According to PBE0-D3(BJ)/SMD//B3LYP-D4 with no outer waters, the aqueous conversion of [CuI2(H2O)]⁻ (distorted trigonal planar, singlet) to [CuI2(H2O)2]⁻ (tetrahedral, singlet) (water in the balanced reaction taken as liquid) (remark: not checked against measurements) has a standard Gibbs energy change at 25 °C of 15.5 kJ/mol.